Relaxed structures from a DFT study of interstitial C near the interface of amorphous Al2O3 on amorphous InGaZn4O7

They can include metastable forms and reference structures, such as a clean host or a free molecule. Learned potentials proposed many of the starting structures, and made any amorphous part.

A periodic cell (Al52Ga11In11O155Zn44), relaxed in r2SCAN:
273
Lattice="11 0 0 0 11 0 0 0 25.5228" pbc="T T T"
Al 3.581 1.359 0.051
Zn 3.526 4.394 0.067
Zn 0.514 1.341 0.2
O 5.466 3.864 0.155
O 8.531 7.755 0.162
Al 10.633 4.579 0.353
Zn 2.177 6.977 0.404
Zn 5.055 8.632 0.404
Ga 6.607 0.492 0.526
Zn 10.471 7.903 0.489
O 6.969 9.723 0.582
In 7.526 5.8 0.685
O 3.172 8.855 0.785
Zn 8.592 2.275 1.442
O 2.958 5.607 1.436
O 5.97 7.197 1.427
O 3.933 1.837 1.711
O 10.398 1.527 1.815
O 7.721 3.956 2.037
O 6.848 1.346 2.125
O 10.83 4.444 2.135
O 0.873 7.58 2.084
In 7.728 8.428 2.125
In 5.673 3.173 2.273
Zn 4.434 6.503 2.397
O 8.639 6.549 2.522
Zn 1.338 5.651 2.607
Zn 2.378 8.862 2.642
Zn 10.704 10.859 2.752
O 9.551 9.304 2.944
O 1.684 10.653 3.012
Ga 3.071 0.928 3.084
Zn 0.332 2.733 3.168
O 4.819 4.837 3.299
Zn 10.512 7.655 3.533
In 8.947 4.772 3.601
O 3.805 7.901 3.646
O 6.979 9.588 3.65
O 2.144 2.369 3.85
Zn 6.33 0.622 3.871
O 4.415 10.933 3.861
O 5.475 2.485 4.383
Zn 5.296 8.962 4.433
O 1.922 5.433 4.468
Ga 8.679 9.992 4.605
O 10.177 3.311 4.692
In 3.409 3.813 4.716
Zn 5.77 5.697 4.749
O 10.326 0.12 4.755
O 0.96 8.385 4.845
O 9.943 6.329 4.999
Zn 2.599 7.24 5.072
Zn 1.118 10.341 5.053
O 7.579 4.976 5.242
O 7.718 0.441 5.325
O 6.377 7.35 5.452
Zn 4.354 0.455 5.743
Zn 9.45 1.592 5.803
In 0.341 4.784 5.787
Ga 8.158 6.838 5.839
O 8.911 8.668 5.888
In 6.467 3.242 6.144
O 4.688 4.683 6.087
O 2.48 0.143 6.199
O 5.24 9.72 6.286
O 1.914 3.552 6.64
In 10.797 7.974 6.582
O 3.269 7.666 6.84
Zn 1.564 1.643 6.895
Zn 6.766 10.833 6.945
Zn 5.258 7.95 7.047
O 5.436 1.447 7.051
O 8.206 2.425 7.099
Zn 2.856 9.549 7.431
O 10.766 1.423 7.513
O 0.576 6.173 7.455
O 8.674 6.796 7.684
O 0.895 9.312 7.67
Zn 4.698 5.101 7.974
O 6.254 4.002 8.222
Zn 2.313 6.796 8.272
Zn 9.741 2.825 8.388
Zn 4.249 1.12 8.543
Ga 2.031 3.789 8.503
O 5.646 6.784 8.503
Zn 0.138 10.822 8.544
Zn 6.958 2.244 8.683
Zn 7.333 5.588 8.712
O 7.185 10.197 8.739
O 2.636 2.095 8.928
Zn 10.318 5.675 8.951
In 8.344 8.439 8.979
O 3.942 10.211 8.951
O 3.149 5.098 9.141
O 8.834 4.423 9.19
O 0.457 3.958 9.408
O 9.664 9.955 9.652
O 5.675 1.374 9.925
O 8.63 1.912 9.968
O 2.397 7.622 9.979
Zn 5.648 10.23 10.158
O 1.257 10.96 10.214
Ga 8.384 0.134 10.378
O 10.414 7.027 10.383
O 7.57 7.092 10.393
Zn 5.579 7.27 10.373
In 2.87 9.539 10.681
Ga 8.472 3.588 10.844
In 2.24 1.669 10.984
Ga 1.066 7.179 11.14
Zn 3.457 5.085 11.166
Zn 10.877 10.019 11.216
O 4.779 8.76 11.324
Ga 5.464 2.393 11.398
O 6.719 3.75 11.359
Zn 0.487 4.271 11.366
O 7.096 10.441 11.437
O 3.784 3.169 11.651
O 9.649 4.682 11.716
Zn 8.973 6.76 11.714
O 3.541 0.234 11.809
O 4.972 6.061 11.878
O 9.563 0.117 12.12
O 0.671 2.473 12.129
O 1.698 5.686 12.102
O 1.053 8.786 12.055
Zn 6.498 5.228 12.655
Ga 10.16 1.64 12.928
Zn 4.642 7.674 12.965
Zn 8.014 10.024 13.018
O 8.592 2.635 13.127
O 5.657 1.529 13.161
O 9.029 8.415 13.337
Al 4.116 0.482 13.431
O 8.141 5.994 13.414
Zn 9.379 4.552 13.642
Zn 10.966 8.625 13.699
Zn 4.199 3.244 13.859
O 2.971 7.512 13.88
Ga 7.068 2.382 14.125
Al 1.939 6.042 14.053
O 3.102 1.627 14.203
Zn 1.465 2.698 14.175
O 6.139 4.029 14.207
O 2.758 4.456 14.275
O 0.311 6.834 14.317
O 4.26 9.926 14.355
O 0.009 1.288 14.463
O 10.925 4.059 14.484
O 6.233 7.777 14.477
Al 8.134 7.392 14.555
O 7.149 10.425 14.742
O 1.243 9.726 14.785
Al 2.811 8.916 14.924
O 6.672 6.671 15.46
Al 5.661 9.769 15.464
Al 0.311 0.018 15.569
O 7.687 1.865 15.819
Al 5.864 4.822 15.833
O 9.098 7.648 16.038
O 9.655 10.382 15.969
Al 8.062 0.155 16.061
O 4.598 3.261 16.066
O 4.391 5.736 16.062
O 1.893 6.027 16.068
Al 0.266 6.794 16.092
Al 10.924 3.94 16.2
Al 3.032 4.422 16.151
O 1.582 3.238 16.303
O 5.292 0.212 16.624
O 3.182 8.48 16.582
O 7.445 4.458 16.73
O 10.315 5.514 16.822
O 6.189 8.912 16.879
Al 9.742 8.95 17.017
O 0.854 0.556 17.076
Al 4.84 1.87 17.106
O 0.389 8.307 17.071
O 9.811 3.04 17.168
Al 7.967 2.74 17.439
Al 3.455 6.507 17.407
Al 8.687 5.483 17.542
Al 1.623 1.988 17.55
O 7.686 10.962 17.783
Al 1.957 8.729 17.851
O 3.295 1.572 17.956
O 3.114 4.731 17.963
O 6.193 2.528 18.145
Al 6.336 7.652 18.07
Al 6.03 10.337 18.104
O 7.708 6.644 18.441
O 4.958 6.671 18.502
O 2.387 7.24 18.636
O 9.465 9.454 18.688
O 1.054 2.959 18.911
O 2.245 10.092 18.885
O 8.793 1.925 18.967
Al 10.172 3.107 19.08
O 9.056 4.581 19.088
Al 8.911 0.174 19.236
Al 3.326 0.429 19.32
O 5.992 8.945 19.274
O 5.095 0.275 19.391
Al 2.479 4.211 19.501
Al 5.707 3.134 19.723
O 6.393 4.748 20.045
O 3.907 3.107 20.112
O 1.074 5.314 20.057
Al 5.105 5.956 20.113
Al 9.964 8.531 20.084
Al 8.088 5.63 20.162
O 0.69 8.437 20.164
O 10.643 0.284 20.273
Al 1.966 6.984 20.343
O 9.198 7.045 20.422
Al 1.155 10.175 20.453
O 3.495 5.585 20.648
O 7.745 10.88 20.575
Al 4.975 8.665 20.684
O 2.402 0.471 20.832
O 10.478 3.057 20.919
Al 6.107 0.405 20.983
O 3.25 8.354 21.013
O 5.898 2.145 21.171
O 5.796 7.159 21.225
Al 0.521 4.384 21.427
Al 10.71 1.465 21.674
O 9.475 9.203 21.652
O 5.23 10.036 21.703
Al 4.224 2.656 21.865
O 2.136 3.778 22.039
O 8.333 5.558 22.011
O 1.774 6.649 22.149
Al 8.966 7.315 22.184
Al 8.397 10.521 22.237
O 0.906 10.086 22.382
O 9.21 1.164 22.543
Al 3.223 5.348 22.534
Al 2.305 0.345 22.628
O 3.929 1.172 22.788
O 4.664 4.115 22.815
Al 2.907 8.078 22.784
O 1.022 1.644 22.939
O 6.799 0.363 22.96
O 10.731 4.826 22.957
O 7.579 7.944 23.016
Al 5.922 7.221 23.128
O 4.153 6.841 23.178
Al 8.905 4.598 23.346
O 10.386 7.499 23.255
O 7.505 3.397 23.391
Al 10.577 9.312 23.404
Al 5.009 10.567 23.429
O 3.208 9.853 23.505
Al 7.865 1.687 23.566
Al 0.758 6.362 23.674
Al 1.6 3.28 23.786
O 8.92 9.963 23.899
Al 5.991 4.221 24.01
O 2.22 5.095 24.095
O 5.704 8.877 24.104
O 6.492 5.88 24.217
O 1.876 7.87 24.247
Al 7.668 8.892 24.568
O 2.981 2.749 24.766
Al 2.072 9.575 25.036
O 5.012 0.419 25.091
O 0.346 3.168 25.099
O 9.031 4.737 25.118
O 0.247 9.539 25.112
O 7.97 1.472 25.279
O 0.281 6.151 25.431
O 2.133 0.337 25.462

A periodic cell (Al104CGa22In22O310Zn88, charge +4), relaxed in HSE06:
547
Lattice="11 11 0 -11 11 0 0 0 25.5228" pbc="T T T"
Zn 3.569 4.393 0.04
Al -7.375 12.362 0.009
Al 3.618 12.367 0.045
Zn 3.592 15.412 0.044
O -5.483 14.885 0.148
Zn 0.558 1.35 0.162
O -2.448 7.759 0.158
Zn 0.551 12.365 0.161
O 5.54 14.911 0.169
O -2.439 18.761 0.169
Al -0.322 4.587 0.343
Zn -5.907 8.64 0.349
Al -0.314 15.614 0.348
Zn 2.242 17.977 0.347
Zn 2.225 6.981 0.383
Zn -0.497 7.904 0.424
Zn 5.091 8.651 0.399
Zn -0.481 18.92 0.427
Ga -4.358 11.495 0.483
Ga 6.655 11.504 0.517
In -3.436 5.818 0.648
O -4.012 9.725 0.564
O 7.007 9.736 0.58
In -3.424 16.832 0.665
O -7.793 8.847 0.754
O 3.202 8.852 0.785
O 2.997 5.609 1.421
O -4.986 7.196 1.399
O 6.023 7.206 1.426
Zn -2.376 13.298 1.39
Zn 8.63 13.301 1.406
O 3 16.623 1.421
O -7.041 12.872 1.67
O 3.973 12.868 1.703
O -0.559 1.558 1.807
O -0.565 12.559 1.812
O -3.222 3.979 2.049
O -3.221 14.983 2.043
O -0.14 4.47 2.129
O 0.888 7.59 2.091
In -3.256 8.434 2.088
In 7.752 8.453 2.11
O -4.122 12.357 2.087
O 6.885 12.367 2.117
O -0.136 15.49 2.134
O 0.882 18.599 2.082
In -5.268 14.185 2.227
In 5.735 14.196 2.257
Zn 4.466 6.52 2.359
Zn 4.477 17.513 2.361
O -2.32 6.583 2.543
Zn 1.366 5.682 2.561
Zn -8.618 8.886 2.59
Zn 2.379 8.885 2.613
Zn 1.381 16.702 2.571
O -2.318 17.598 2.565
Zn -0.306 10.881 2.733
Zn 10.705 10.889 2.741
O -1.457 9.33 2.931
O -1.455 20.354 2.931
O -9.316 10.679 3.011
O 1.686 10.683 3.019
Ga -7.931 11.955 3.013
Ga 3.076 11.957 3.043
Zn 0.34 2.773 3.149
Zn 0.353 13.782 3.141
O -6.109 15.863 3.267
O 4.885 15.867 3.298
Zn -0.509 7.663 3.503
Zn -0.511 18.677 3.499
In -2.049 4.808 3.613
O -7.199 7.895 3.606
O 3.811 7.903 3.618
O -4.032 9.541 3.629
O 6.97 9.588 3.635
In -2.027 15.808 3.608
O 2.183 2.42 3.799
O -6.592 10.99 3.802
Zn -4.679 11.601 3.809
O 2.186 13.422 3.813
O 4.407 10.993 3.852
Zn 6.321 11.64 3.854
O -5.487 13.517 4.329
O 1.968 5.438 4.431
Zn -5.709 8.915 4.406
Zn 5.291 8.957 4.417
O 5.529 13.528 4.367
O 1.971 16.434 4.444
In 3.469 3.844 4.577
Ga -2.339 9.958 4.58
Ga 8.662 10.007 4.581
In 3.468 14.839 4.618
O -0.787 3.374 4.69
O -0.707 11.119 4.742
O -0.774 14.37 4.684
Zn -5.222 5.697 4.819
O 0.953 8.383 4.844
O 10.291 11.159 4.754
Zn -5.218 16.711 4.773
O 0.952 19.375 4.827
O -1.026 6.305 5.011
Zn -9.933 10.329 5.048
Zn 1.091 10.346 5.03
O -1.016 17.294 5.02
Zn 2.622 7.276 5.054
Zn 2.623 18.278 5.055
O -3.403 16 5.242
O -3.402 4.98 5.264
O -3.321 11.382 5.306
O 7.684 11.414 5.357
O -4.624 7.344 5.546
O 6.371 7.352 5.512
In 0.392 4.819 5.714
Zn -6.73 11.453 5.681
Zn 4.27 11.452 5.733
In 0.406 15.803 5.734
O -2.063 8.616 5.833
Zn -1.569 12.516 5.835
Ga -2.847 17.854 5.846
O -2.056 19.623 5.768
Ga -2.85 6.818 5.885
Zn 9.409 12.558 5.883
O -6.343 15.64 6.036
In -4.545 14.22 6.099
O 4.657 15.627 6.081
O -5.946 9.703 6.172
O 5.089 9.702 6.221
O -8.593 11.194 6.176
O 2.405 11.161 6.201
In 6.444 14.205 6.18
In -0.222 18.925 6.535
In -0.205 7.944 6.558
O 1.802 3.565 6.661
O 1.811 14.555 6.692
O 3.259 7.653 6.837
Zn -4.366 10.739 6.832
O 3.246 18.667 6.84
Zn 1.489 1.661 6.894
Zn 6.645 10.772 6.905
O -5.602 12.423 6.998
O 5.379 12.429 7.029
Zn 1.534 12.635 6.995
O -2.813 13.415 7.043
Zn 5.282 8.015 7.131
Zn -5.702 8.064 7.173
O 8.186 13.436 7.152
O 0.557 6.129 7.41
Zn -8.228 9.542 7.381
Zn 2.822 9.547 7.407
O 0.562 17.15 7.416
O -0.282 12.378 7.543
O -0.294 1.466 7.553
O 0.775 20.365 7.55
O -2.293 6.792 7.715
O 0.846 9.268 7.676
O -2.294 17.873 7.69
Zn 4.683 5.074 7.923
Zn 4.682 16.1 7.966
O -4.752 14.977 8.147
Zn 2.285 6.795 8.242
O 6.244 15.007 8.207
Zn 2.326 17.764 8.251
O -4.228 9.658 8.416
Zn -1.297 13.787 8.386
Zn -1.304 2.828 8.525
Ga 1.957 3.802 8.5
O -5.395 6.742 8.527
O 5.632 6.718 8.499
O 6.852 9.748 8.519
Zn -6.807 12.116 8.495
Ga 1.999 14.792 8.544
Zn 0.039 21.813 8.522
Zn 0.088 10.762 8.6
Zn 4.254 12.152 8.584
Zn -4.089 13.207 8.618
Zn -3.674 16.584 8.637
Zn -3.691 5.569 8.819
Zn 6.992 13.324 8.786
Zn -0.757 5.68 8.925
O -7.176 10.245 8.883
O 3.858 10.257 8.931
O -8.404 13.124 8.92
O 2.572 13.07 8.909
Zn -0.679 16.681 8.939
In -2.724 8.426 9.011
O 3.13 5.07 9.089
In 8.302 8.438 9.079
O -2.177 15.429 9.126
O 3.128 16.097 9.132
O 0.411 3.972 9.441
O -2.203 4.409 9.37
O 0.422 14.98 9.426
O -1.493 9.996 9.591
O 9.53 10.043 9.659
O -5.356 12.323 9.861
O -2.46 12.93 9.923
O 2.311 18.692 9.896
O 2.466 7.58 9.95
Zn -5.321 10.178 10.03
O 5.715 12.368 9.952
Zn 5.666 10.207 10.089
O 8.613 12.97 10.099
O -9.825 10.975 10.153
O -0.511 7.025 10.294
O 1.16 10.897 10.263
O -3.455 7.058 10.387
Zn -5.467 7.242 10.39
Zn 5.591 7.215 10.37
O -3.431 18.02 10.402
O -0.585 18.007 10.387
In -8.157 9.569 10.627
In 2.818 9.554 10.642
Ga -2.464 11.242 10.633
Ga 8.498 11.259 10.678
Ga -2.581 14.605 10.764
In -8.86 12.675 10.932
In 2.178 12.616 10.98
Ga -2.568 3.628 11.111
Zn 3.482 5.064 11.086
Ga 1.114 7.161 11.082
Ga 1.081 18.188 11.121
O -6.255 8.817 11.222
O 4.756 8.752 11.22
Zn -0.137 21.014 11.196
Zn -0.263 9.763 11.272
O -3.859 10.37 11.324
Ga -5.563 13.343 11.335
O -4.323 14.725 11.313
Zn 3.483 16.074 11.258
Zn 0.355 4.317 11.393
O 7.158 10.308 11.382
Ga 5.414 13.425 11.414
O 6.63 14.83 11.409
Zn 0.464 15.309 11.399
O 3.717 14.14 11.51
O -7.228 14.162 11.614
Zn -2.021 6.905 11.695
O -1.415 15.616 11.721
Zn -2.022 17.642 11.688
O -7.655 11.249 11.829
O 3.516 11.228 11.803
O -1.42 4.881 11.887
O 4.962 6.027 11.93
O -6.039 6.135 11.957
O 1.186 8.726 12.035
O -1.285 11.221 12.036
O 1.064 19.804 12.009
O 0.636 2.511 12.114
O 1.715 5.656 12.089
O 0.698 13.526 12.127
O 1.707 16.714 12.079
O 9.619 11.114 12.228
O -1.603 8.579 12.652
Zn -4.535 16.091 12.706
Zn -4.517 5.29 12.776
Zn 4.41 7.722 12.789
O -2.497 2.55 12.922
Ga -0.86 1.729 13.012
Zn -6.257 7.86 12.975
Zn -3.244 9.581 12.96
Zn 7.964 9.9 13.048
O -5.429 12.451 13.031
Ga -0.777 12.662 12.953
O -2.446 13.494 13.123
O 5.644 12.575 13.167
O -1.861 19.375 13.284
Al -6.986 11.514 13.402
Al 4.08 11.535 13.419
O -2.867 16.938 13.44
O -2.998 6.23 13.631
Zn -1.76 15.339 13.645
Zn 0.001 8.544 13.701
Zn -6.79 14.285 13.744
Zn 0.125 19.637 13.704
Zn -1.34 5.274 13.825
O 2.878 7.533 13.899
O 3.026 18.568 13.883
Al 1.965 6.031 13.958
O -4.583 8.445 14.087
Ga -3.911 12.929 14.093
Ga 7.109 13.436 14.125
Zn 4.279 14.253 14.064
Al 2.006 17.091 14.106
Zn 1.446 2.666 14.162
O -7.871 12.735 14.226
O 3.104 12.698 14.177
Zn 1.479 13.764 14.164
O -4.809 14.764 14.237
O 0.285 6.654 14.34
O 6.197 15.06 14.329
O 2.755 15.462 14.261
O 0.325 17.821 14.318
O -0.248 3.883 14.432
O 2.824 4.516 14.363
O -6.764 10.026 14.36
O 4.147 10.036 14.421
O 0.097 12.275 14.448
O 0.054 1.253 14.465
O -0.176 15.004 14.511
Al -2.386 18.265 14.539
O 5.5 7.886 14.563
O -3.785 10.866 14.575
O 1.18 9.643 14.833
O -9.688 9.743 14.825
O 7.124 10.273 14.76
Al -3.409 7.353 14.963
Al -8.111 8.939 14.974
Al 2.785 8.938 14.956
C 5.925 6.907 15.248
Al -5.187 9.847 15.238
Al 5.574 9.785 15.496
O -3.858 17.825 15.544
Al -10.662 11.005 15.592
Al 0.324 11.019 15.568
O 5.154 5.959 15.681
O -1.95 7.845 15.843
O 7.742 12.77 15.753
O -3.241 12.93 15.889
Al -4.976 15.316 15.927
O -1.325 10.443 16.001
O 9.681 10.357 15.959
Al 8.057 11.063 16.036
Al 5.93 15.803 16.036
O 4.38 16.678 16.016
O -1.562 18.655 16.023
Al -0.242 3.803 16.149
O 2.018 6.059 16.13
Al 0.301 6.717 16.142
Al -2.892 11.221 16.095
O 4.607 14.227 16.135
O 1.899 17.043 16.06
Al 0.264 17.817 16.125
Al 2.855 4.333 16.202
O -4.204 6.427 16.203
O -6.461 14.352 16.219
Al -0.072 14.921 16.223
Al 3.021 15.42 16.163
O 1.476 3.215 16.315
O 1.586 14.234 16.309
O 3.139 8.433 16.623
O -7.711 8.462 16.604
O -5.644 11.251 16.557
O -0.804 5.452 16.679
O -4.578 8.989 16.674
O 5.302 11.194 16.66
O -3.457 15.364 16.822
O -3.54 4.172 16.902
O 6.167 8.894 16.905
O -0.661 16.489 16.854
Al -1.284 8.967 16.986
O 0.344 8.232 17.088
O -10.167 11.537 17.112
O 0.94 11.511 17.056
O 0.521 19.327 17.123
Al -1.095 19.992 17.064
O -1.17 2.884 17.236
Al -6.156 12.831 17.176
Al 4.836 12.84 17.168
O -1.111 14.006 17.259
Al 3.519 17.468 17.405
Al 3.342 6.624 17.487
Al 7.966 13.539 17.504
Al -2.943 13.669 17.526
Al 1.576 1.967 17.604
Al -2.423 5.389 17.558
Al 1.637 12.976 17.558
Al -2.254 16.418 17.628
Al -4.588 7.494 17.762
O -3.281 11.016 17.806
O 7.717 10.98 17.782
O 3.186 4.824 17.902
Al 1.876 8.783 17.895
Al 2.08 19.702 17.877
Al -4.927 10.291 17.995
O -7.728 12.568 17.951
O 3.298 12.555 17.99
O 3.12 15.712 17.955
Al 6.389 7.675 18.141
Al 6.054 10.347 18.136
O -4.793 13.558 18.142
O 6.188 13.391 18.221
O -5.953 6.562 18.416
O 4.962 6.672 18.407
O -3.255 17.63 18.428
O -3.216 6.632 18.541
O 2.33 7.3 18.695
O -1.502 9.463 18.678
O 2.486 18.214 18.651
O -1.499 20.45 18.706
O 1.103 3.018 18.923
O -8.703 10.082 18.889
O 2.245 10.116 18.922
O 1.101 13.932 18.941
O -5.103 8.86 19.042
Al -0.824 3.099 19.12
O -1.846 4.594 19.107
O -2.175 12.93 19.052
O 8.79 12.907 19.075
Al -0.763 14.092 19.141
O -1.887 15.574 19.17
O 6.029 8.945 19.31
Al -2.055 11.168 19.259
Al 8.953 11.159 19.286
O -5.859 11.279 19.306
Al -7.63 11.408 19.31
O 5.094 11.226 19.434
Al 3.337 11.441 19.363
Al 2.53 4.261 19.495
Al 2.537 15.192 19.504
Al -5.252 14.163 19.727
Al 5.754 14.117 19.765
O -4.575 15.781 20.034
O -4.542 4.721 20.057
O 1.125 5.335 20.069
Al -5.806 5.956 20.063
Al 5.131 5.982 20.078
Al -1.013 8.551 20.087
O 3.947 14.091 20.128
O -7.048 14.158 20.075
O 1.147 16.293 20.071
Al -0.979 19.53 20.103
Al -2.83 5.66 20.156
O 0.712 8.476 20.192
Al -2.871 16.632 20.21
O 0.743 19.424 20.17
O -0.333 11.291 20.29
O 10.683 11.271 20.269
Al 2.048 17.962 20.343
Al 1.957 7.022 20.394
Al -9.796 10.164 20.448
O -1.801 18.072 20.434
O -1.681 7.035 20.461
Al 1.169 10.202 20.493
O 3.529 5.611 20.616
Al -5.972 8.662 20.571
O -3.232 10.843 20.57
O 7.764 10.842 20.597
O 3.583 16.58 20.64
Al 4.994 8.69 20.714
O -8.564 11.486 20.809
O -0.461 3.036 20.937
Al -4.867 11.406 20.908
O 2.419 11.489 20.87
O -7.693 8.349 20.989
O 3.274 8.37 21.033
Al 6.134 11.397 21.007
O -0.454 14.051 20.964
O -5.087 13.142 21.142
O -5.142 7.186 21.172
O 5.816 7.168 21.205
O 5.916 13.127 21.212
Al 0.573 4.373 21.418
Al 0.602 15.373 21.444
O -5.73 10.035 21.621
Al -0.242 1.441 21.683
O -1.482 9.215 21.667
O 5.259 10.04 21.741
Al -0.25 12.454 21.707
O -1.466 20.21 21.67
Al -6.764 13.678 21.844
Al 4.238 13.66 21.889
O 2.204 3.782 22.026
O -2.614 5.568 22.018
O -2.612 16.569 22.038
O 2.212 14.764 22.061
O 1.841 17.635 22.137
O 1.818 6.655 22.165
Al -1.972 7.314 22.194
Al -2.587 10.514 22.237
Al -1.994 18.327 22.198
Al 8.428 10.509 22.256
O -10.053 10.115 22.368
O 0.927 10.122 22.408
Al 3.269 5.359 22.525
O 9.252 12.146 22.545
O -1.768 12.156 22.538
Al 3.296 16.353 22.52
Al -8.649 11.358 22.603
Al 2.333 11.362 22.659
Al -8.018 8.081 22.75
Al 2.953 8.089 22.801
O -7.032 12.183 22.757
O 3.953 12.178 22.83
O -6.286 15.127 22.799
O 4.712 15.108 22.84
O 1.069 1.654 22.943
O -4.178 11.364 22.944
O -0.208 4.82 22.957
O -3.369 7.952 22.999
O 7.609 7.959 23.007
O 6.84 11.357 22.983
O 1.049 12.657 22.989
O -0.201 15.824 22.969
Al -5.021 7.231 23.07
Al 5.96 7.23 23.125
O -6.781 6.845 23.158
O 4.196 6.848 23.173
Al -2.043 4.604 23.34
O -0.571 7.51 23.284
O -0.566 18.502 23.254
Al -0.401 9.329 23.401
Al -5.942 10.578 23.367
Al 5.037 10.582 23.449
O -3.441 14.41 23.392
O 7.564 14.402 23.398
Al -2.027 15.597 23.353
Al -0.377 20.32 23.379
O -7.742 9.868 23.473
O 3.237 9.862 23.525
Al -3.114 12.69 23.537
Al 7.907 12.689 23.554
Al 0.801 6.361 23.672
Al 0.82 17.371 23.651
Al 1.639 3.294 23.772
Al 1.647 14.307 23.801
O -2.056 9.972 23.905
O 8.964 9.954 23.909
Al -4.959 15.235 23.995
Al 6.052 15.236 24.001
O 2.267 5.103 24.087
O -5.248 8.892 24.06
O 5.743 8.878 24.113
O 2.284 16.117 24.095
O -4.454 5.897 24.198
O 1.912 7.881 24.247
O -4.47 16.895 24.223
O 1.931 18.888 24.203
Al -3.309 8.893 24.546
Al 7.698 8.899 24.565
O -7.981 13.753 24.739
O 3.011 13.763 24.79
Al -8.877 9.584 24.994
Al 2.101 9.586 25.035
O 0.395 3.181 25.1
O -1.925 4.749 25.119
O 0.28 9.553 25.113
O -5.949 11.425 25.057
O 5.049 11.42 25.114
O 0.394 14.201 25.117
O -1.922 15.759 25.128
O 0.301 20.55 25.084
O -3.001 12.483 25.253
O 8.01 12.482 25.271
O 0.333 6.153 25.433
O 0.342 17.173 25.416
O -8.82 11.336 25.471
O 2.171 11.341 25.497
